First-principles data

| Formula | Symmetry | Functional | Result |
|---|---|---|---|
| orthorhombic Bi1 Gd3 I4 O4 | Amm2 | r²SCAN+rVV10 | Gd–O nearest-neighbor distance 2.27 Å; Bi–O nearest-neighbor distance 2.30 Å; Gd–I nearest-neighbor distance 3.33 Å |
| Ce2I3Br2 | C2/m | r²SCAN+U | Ce–Br nearest-neighbor distance 3.05 Å; Ce–I nearest-neighbor distance 3.30 Å |
| LaSbAs2 | Cm | r²SCAN+rVV10 | Sb–As nearest-neighbor distance 2.57 Å; La–As nearest-neighbor distance 3.07 Å |
| monoclinic F5 H1 Na6 | C2/m | r2SCAN | Na–F nearest-neighbor distance 2.29 Å; Na–H nearest-neighbor distance 2.33 Å |
| orthorhombic barium tin sulfide (BaSn3S4) | Cmcm | r²SCAN+rVV10 | Sn–S nearest-neighbor distance 2.56 Å; Ba–S nearest-neighbor distance 3.11 Å |
| Zn2GeSiN4 | I-42m | r2SCAN | Si–N nearest-neighbor distance 1.76 Å; Ge–N nearest-neighbor distance 1.88 Å; Zn–N nearest-neighbor distance 2.01 Å |
| tetragonal MgHf4In5 intermetallic | P4/mmm | r2SCAN | Hf–In nearest-neighbor distance 3.10 Å; NN Hf–Hf separation 3.11 Å; NN In–In separation 3.11 Å; NN Mg–Mg separation 3.11 Å |
| Ag3Au3Ga2 | Cmcm | r2SCAN | Au–Ga nearest-neighbor distance 2.58 Å; Ag–Au nearest-neighbor distance 2.78 Å |
| monoclinic rubidium sodium aluminum oxide (Rb2NaAlO3) | C2/m | r2SCAN | Al–O nearest-neighbor distance 1.74 Å; Na–O nearest-neighbor distance 2.48 Å; Rb–O nearest-neighbor distance 2.74 Å |
| monoclinic strontium lead plutonium oxide (SrPb2PuO6) | C2/m | r²SCAN+U | Pu–O nearest-neighbor distance 1.87 Å; Pb–O nearest-neighbor distance 2.36 Å; Sr–O nearest-neighbor distance 2.49 Å |
| quadruple perovskite CaCu3Fe4O12 | Im-3 | r²SCAN+U | Cu–O nearest-neighbor distance 1.85 Å; Fe–O nearest-neighbor distance 1.99 Å; Ca–O nearest-neighbor distance 2.61 Å |
| rhombohedral Cs2 Hf1 O12 Te3 | R-3m | r2SCAN | Te–O nearest-neighbor distance 1.87 Å; Hf–O nearest-neighbor distance 2.06 Å; Cs–O nearest-neighbor distance 3.18 Å |